{"compound": "CdZnSSe", "space_group": "Pmm2", "system": "N substituting for S, 1 in 8", "method": "PBE", "remark": "doubtful", "ΔE_sub [eV]": 3.39}
{"compound": "hexagonal lanthanum oxide", "space_group": "P3̄m1", "system": "neutral O vacancy (6-fold site), 30-atom cell, La-rich", "method": "PBEsol", "formation energy [eV]": 0.56}
{"compound": "Si₆SnC₅", "space_group": "P31m", "method": "PBEsol", "remark": "doubtful", "orientationally averaged electronic relative permittivity ε_r,∞": 13.98, "directionally averaged long-wavelength refractive index": 3.739}
{"compound": "corundum-type indium oxide", "method": "PBEsol", "formation energy [eV/atom]": -1.63, "observed": "formation enthalpy = -925.92 kJ/mol (α, 298 K)"}
{"compound": "Al₂CTe", "system": "(112̄0) surface slab, about 7 Å thick (on the ordered crystal's own axes), with Se for the outermost Te", "method": "HSE06", "CBM depth below vacuum [eV]": 3.77}
{"compound": "α-magnesium bismuthide (112̄0) surface", "space_group": "P3̄m1", "system": "4.7 Å film", "method": "PBE", "specific surface energy [J m-2]": 0.38}
{"compound": "Mg4I3Br5", "space_group": "Cm", "method": "PBE+D3(BJ)", "average distance between Br and its 3 nearest neighbours [Å]": 2.695, "average distance between I and its 3 nearest neighbours [Å]": 2.876}
{"compound": "anti-CdI2-type silver subfluoride", "system": "H-for-F substitution, 25% H", "method": "LAK", "remark": "doubtful", "electronic DOS in a window of about ±0.4 eV centered on the Fermi energy [states/eV per atom]": 0.131}